proton sitting on O at the 180° domain wall parallel to (010) in the polar orthorhombic Pca2₁ phase of HfO2, reversal of the tetragonal pattern with no offset of the polar layers, giving a local Pbca motif, +1 charge state, defect at (0.25, 0.25, 0.25) referred to the nonpolar parent lattice, oxygen site with 4-fold coordination, wall coverage of one defect per 53 Å² by r2SCAN+rVV10 (remark: the proton changes its anion as the wall passes; the defect changes its form as the wall passes) → min. H bond length (preferred domain) 1.02 Å, Bader charge of H in its preferred domain 0.60 e
a proton bound to O at the 180° domain wall on (100) in polar orthorhombic (Pca21) Hf0.5Zr0.5O2, with the tetragonal pattern reversed and the polar layers in register, cations ordered in planes that alternate along c, charge +1, defect at (0.25, 0.75, 0.25) of the non-polar parent's cell, 3-fold O site, one defect per 51 Å² of wall by r2SCAN+rVV10 → shortest bond distance around H at the energetically preferred domain-wall site 0.97 Å, net atomic charge of H from Bader analysis, most stable site at the DW 0.57 e, min. H bond length (preferred domain) 0.97 Å, Bader charge of H in its preferred domain 0.57 e
proton bound to O at the 180° domain wall on (11-20) in R3c LiTaO3, Y wall, q = +1, defect at rhombohedral fractional coordinates (0.25, 0.625, 0.875) of the non-polar parent, wall area per defect 81 Å² by r2SCAN+rVV10 → shortest bond distance around H at the energetically preferred domain-wall site 0.99 Å, net atomic charge of H from Bader analysis, most stable site at the DW 0.62 e, min. H bond length (preferred domain) 0.99 Å, Bader charge of H in its preferred domain 0.60 e
proton bound to O at the 180° domain wall on (11-20) in R3c LiNbO3, Y wall, q = +1, defect at rhombohedral fractional coordinates (0.875, 0.25, 0.625) of the non-polar parent, wall area per defect 82 Å² by r2SCAN+rVV10 → shortest bond distance around H at the energetically preferred domain-wall site 0.99 Å, net atomic charge of H from Bader analysis, most stable site at the DW 0.60 e, min. H bond length (preferred domain) 0.98 Å, Bader charge of H in its preferred domain 0.60 e